Computed values

CeFe₃B₂ (space group Cmmm, orthorhombic) | r2SCAN | magnetisation: 0.46 T | spin polarisation at Fermi level: -53 %
Ni₂CuAuZn₄ (space group R3̄m, rhombohedral) | r2SCAN | shear modulus: 31.1 GPa | Young's modulus: 87.4 GPa | Poisson ratio: 0.40 | density: 10.4 g/cm³ | hydrostatic bulk modulus: 152 GPa | universal anisotropy index: 25
SiAs2 (space group C2/m) | r²SCAN+rVV10 | mean electron effective mass: 0.33 electron masses
Mg₅Te₄Se (space group P3m1, trigonal) | r²SCAN+rVV10 shifted to the HSE06 gap | refractive index at 589 nm (across c): 2.36 | refractive index at 589 nm (along c): 2.39
RuAs3O9 (space group P-1) | r2SCAN | electrons per atom (filled shells, O 2p): 4.7 | band centre from the valence band top (filled shells, O 2p): -5.03 eV
Pb₂ZnCoO₆ (space group R3, rhombohedral) | r²SCAN+U | volume: 12.2 Å³ per atom
Ba₂OSe (space group Pnma, orthorhombic) | r²SCAN+rVV10 | volume: 31.8 Å³ per atom
CaPdNpSe₃ (space group P2₁/m, monoclinic) | r2SCAN | net magnetic moment: 0.60 μB per atom
AuTeBr₇ (space group P1̄, triclinic) | r²SCAN+rVV10 | mean Bader basin volume (Au): 22.1 Å³ | mean Bader basin volume (Te): 21.1 Å³ | mean Bader basin volume (Br): 36.7 Å³
La₂MgSi₃ (space group Fmmm, orthorhombic) | r2SCAN | mean Bader charge (La): 1.31 e | mean Bader charge (Mg): 1.29 e | mean Bader charge (Si): -1.30 e
Mg3Hf2Zr2 (space group Cmmm) | r2SCAN | electrons per atom (filled shells, Hf 5d): 3.0 | band centre from the Fermi level (filled shells, Hf 5d): -1.53 eV | electrons per atom (filled shells, Zr 4d): 3.3 | band centre from the Fermi level (filled shells, Zr 4d): -1.59 eV
Cs₂AgAlAs₂ (space group Ibam, orthorhombic) | HSE06 | theoretical band gap: 1.60 eV
CaMoSiO₅ (space group C2/c, monoclinic) | r²SCAN+U | hole mass (along c): 0.42 m_e | hole mass (normal to the bc plane): 36 m_e | hole mass (along b): 38 m_e
ZrRhBi (space group F4̄3m, cubic) | r2SCAN | mean Bader charge (Zr): 1.62 e | mean Bader charge (Rh): -1.32 e | mean Bader charge (Bi): -0.30 e
BiPdS (space group P213) | r2SCAN | interband ε2 (3 eV): 17 | interband ε2 (5 eV): 6.3
La2CoGaC (space group P4/mmm) | r2SCAN | field gradient Vzz (La): -26.1 ×10²¹ V/m² | field gradient's asymmetry (La): 0.26 | quadrupole coupling size (La): 130 MHz | highest NQR line (La): 27.6 MHz | field gradient Vzz (Co): -12.8 ×10²¹ V/m² | field gradient's asymmetry (Co): 0.00